Calculated properties

- orthorhombic Hf0.5Zr0.5O2(100) on amorphous SiO2, O atom (bonded to 2 Si at 1.62 to 1.64 Å with an angle of 114°; 2.5 Å from the defect's centre; 4.4 Å into the amorphous SiO2 from the interface) at an O vacancy (charge 0; 5.7 Å into the amorphous SiO2 from the interface) in a stack: PBEsol ΔSCF on HSE06 geometries (remark: atoms' shifts narrowly missed their lab check; one small model of the interface; the alloy is an ordered stand-in) core-level O 1s binding-energy shift (relative to the same atom without the defect) -0.34 eV, initial-state part of the O 1s shift (relative to the same atom without the defect) -0.09 eV, final-state (screening) part of the O 1s shift (relative to the same atom without the defect) -0.25 eV
- SiC (F-43m), (110) biaxial tension, equal in-plane strains, zero out-of-plane normal stress: r2SCAN (remark: not checked against measurements) ideal biaxial strength (first peak of the true stress) 46.5 GPa, engineering biaxial strain at the peak stress 18 %, ratio of the ideal strength to the biaxial modulus 0.079
- bixbyite In2O3 (Ia-3), Na_{In} center, charge 0, C2 symmetry, local vibrational mode: the only one, mainly a stretch of O-O: r2SCAN (remark: its lab check passed, but had no case like this) isotope shift of the harmonic wavenumber (¹⁸O in place of ¹⁶O at the defect's O) -22.6 cm-1, isotope shift of the harmonic wavenumber (¹⁸O in place of ¹⁶O at an O 1.51 Å from the defect's O) -22.4 cm-1
- reaction Ti(CH3CH(CH3)O)3* → Ti(CH3CH(CH3)O)2* + CH3CH(CH3)O* on Si/Ti-terminated C54-TiSi2(131) (axes a < b < c): RPBE//rev-vdW-DF2 (remark: this method puts whole depositions too far uphill) reaction energy (each species adsorbed separately) 0.24 eV
- non-crystalline In–Ga–Zn oxide with [In]:[Ga]:[Zn] = 3:2:1, O atom (bonded to 3 In and 1 Ga; to 3 In without the defect; 3.94 Å from the defect) at an O vacancy (charge +2; the missing O was bonded to 1 In and 2 Ga; nearest metals In at 2.3 Å, Ga at 2.3 Å, Ga at 2.4 Å, In at 2.9 Å and In at 3.4 Å): LAK on r2SCAN geometries (remark: such values missed their lab check; a learned potential made the glass; includes a lasting rearrangement of the glass) quadrupole coupling C_Q of ¹⁷O -1.80 MHz
- cyclo[CCH2CH2CHCCH2CHCH]* + O* → cyclo[CCH2CHCHCCH2CHCH]* + OH* on Rh(100): optB88-vdW//rev-vdW-DF2 (remark: not checked against measurements) reaction energy (each species adsorbed separately) -0.21 eV
- As diffusion along the coincidence interface of Rh(111) with Al-terminated α-Al2O3(0001), 3:1 supercell match, relative rotation 30°, with the strain (-2.2% and -2.2%) applied to Al2O3: RPBE (remark: the same calculation in r2SCAN missed its lab check; an idealized interface; the cell's two interfaces act on each other across the thin layer) energy of the substitutional As above the most stable state of As there 0.00 eV, energy of the pair of substitutional As and a vacancy on Rh sites above the most stable state of As there 0.07 eV
- monoclinic HfO2 (P21/c), Al on Hf's site next to W on Hf's site, charge -2, spin 3/2, about C1 symmetry, nucleus: W with 6 O at 2.02 to 2.23 Å, part of the defect and with the most spin: HSE06 (remark: transition-metal guests' couplings missed their lab check; much of the isotropic part may be the PAW potential's error; the PAW potential made test molecules' isotropic parts too large; the orbital term is left out, and may be large; the isotropic part lacks core polarization; in a test radical the isotropic part was over 25% off the all-electron value) isotropic ¹⁸³W hyperfine coupling a -167 MHz